With r2SCAN+rVV10, we obtain for polar orthorhombic (Pca21) HfO2 with Sr on 6.25% of the cation sites and compensating vacancies on 3.12% of the O sites ((111) film at -2% biaxial strain, one quasi-random Hf30Sr2O62 cell) a mean Bader charge of Sr of 1.59 e, a mean Bader charge of Hf of 2.71 e and a mean Bader charge of O of -1.36 e.
With r2SCAN+rVV10, we obtain for monoclinic (P21/c) Hf0.5Zr0.5O2 with Sr on 3.12% of the cation sites and compensating vacancies on 1.56% of the O sites (clamped to the polar phase's (001) plane at +1% biaxial strain, in its own lowest orientation, one quasi-random Zr16Hf15SrO63 cell) a mean Bader charge of Sr of 1.59 e, a mean Bader charge of Hf of 2.72 e, a mean Bader charge of Zr of 2.68 e and a mean Bader charge of O of -1.35 e.
Calculations on the P21/c monoclinic phase of ZrO2 with Sr dopants at 3.12% of cation sites and charge-neutralizing O vacancies at 1.56% of sites (clamped to the polar phase's (001) plane at +2% biaxial strain, in its own lowest orientation, one quasi-random Zr31SrO63 cell) with r2SCAN+rVV10 yield a mean Bader charge of Sr of 1.59 e, a mean Bader charge of Zr of 2.68 e and a mean Bader charge of O of -1.34 e.
Calculations on the P21/c monoclinic phase of HfO2 with Sr dopants at 3.12% of cation sites and charge-neutralizing O vacancies at 1.56% of sites (clamped to the polar phase's (111) plane at 0% biaxial strain, in its own lowest orientation, one quasi-random Hf31SrO63 cell) with r2SCAN+rVV10 (remark: the monoclinic phase is strongly distorted) yield a mean Bader charge of Sr of 1.60 e, a mean Bader charge of Hf of 2.73 e and a mean Bader charge of O of -1.37 e.
Calculations on t-Hf0.5Zr0.5O2:Sr (P42/nmc) with 6.25% Sr on the cation sublattice and 3.12% charge-compensating V_O on the O sublattice (clamped to the polar phase's (111) plane at +2% biaxial strain, in its own lowest orientation, one quasi-random Hf15Zr15Sr2O62 cell) with r2SCAN+rVV10 (remark: the tetragonal cell is distorted, and is tetragonal only on average) yield a mean Bader charge of Sr of 1.60 e, a mean Bader charge of Hf of 2.72 e, a mean Bader charge of Zr of 2.69 e and a mean Bader charge of O of -1.36 e.
With r2SCAN+rVV10, we obtain for polar orthorhombic (Pca21) ZrO2 with Sr on 9.38% of the cation sites and compensating vacancies on 4.69% of the O sites (stress-free, one quasi-random Zr29Sr3O61 cell) a mean Bader charge of Sr of 1.60 e, a mean Bader charge of Zr of 2.68 e and a mean Bader charge of O of -1.35 e.
With r2SCAN+rVV10, we obtain for the P21/c monoclinic phase of HfO2 with Sr dopants at 9.38% of cation sites and charge-neutralizing O vacancies at 4.69% of sites (stress-free, one quasi-random Hf29Sr3O61 cell) a mean Bader charge of Sr of 1.59 e, a mean Bader charge of Hf of 2.71 e and a mean Bader charge of O of -1.37 e.